Computed values

* KCu2Se2 (I4/mmm): r²SCAN+rVV10 bulk modulus B 42 GPa